Computed values

## Cr2AsP3 (Pm, no. 6), transition: Néel
r2SCAN linear response results
θ_CW (linear response): -230 K

## ScTi5Cl12 (P1, no. 1), transition: Curie
r2SCAN linear response results
θ_CW (linear response): -231 K

## LiOsWO6 (P321, no. 150), transition: Néel
r2SCAN linear response results
θ_CW (linear response): -569 K

## CrV5O6 (P-1, no. 2), transition: Néel
r2SCAN linear response results
θ_CW (linear response): -1566 K